formula	space group	system	method	remark	result
TaTiCo3Cu	R3m	+2.4% uniaxial strain along [0001]	DFT (PBEsol)	-	density of states within about 0.2 eV of the Fermi level 1.361 states/eV per atom; energy relative to the unstrained cell 7.154 meV/atom; uniaxial stress, positive in tension 7.310 GPa
UCuSn	P63/mmc	-	AM05	-	density of states within about 0.2 eV of the Fermi level 1.417 states/eV per atom; spin polarisation near the Fermi level 39.88 %; largest spin moment on one atom 2.274 μB
hexagonal TaB2	-	-0.5% strain applied along the [0001] axis	DFT (PBEsol)	-	density of states within about 0.2 eV of the Fermi level 0.321 states/eV per atom; mean Fermi velocity 8.969 10⁵ m/s; energy relative to the unstrained cell 0.289 meV/atom; uniaxial stress, positive in tension -1.802 GPa
orthorhombic CrNb5	No. 65	+2% (001) biaxial strain, out-of-plane dimension fixed	r2SCAN meta-GGA	-	density of states within about 0.2 eV of the Fermi level 1.258 states/eV per atom; energy relative to the unstrained cell 15.28 meV/atom; mean in-plane stress, positive in tension 7.397 GPa
orthorhombic PtMoTiSi3	No. 38	+2.4% strain applied along the [001] axis	r2SCAN meta-GGA	-	density of states within about 0.2 eV of the Fermi level 0.534 states/eV per atom
tetragonal Mo5NbW4	No. 123	-	vdW-DF-C09	doubtful	density of states within about 0.2 eV of the Fermi level 0.620 states/eV per atom
hexagonal NiVGe	No. 187	sheared by +3% between the [0001] and [1-100] axes	DFT-LDA	-	density of states within about 0.2 eV of the Fermi level 1.051 states/eV per atom; mean Fermi velocity 1.838 10⁵ m/s
cubic Ni6BBi2	No. 225	-0.5% strain applied along the [110] axis	DFT (PBEsol)	-	density of states within about 0.2 eV of the Fermi level 0.888 states/eV per atom; energy relative to the unstrained cell 0.039 meV/atom; uniaxial stress, positive in tension -0.248 GPa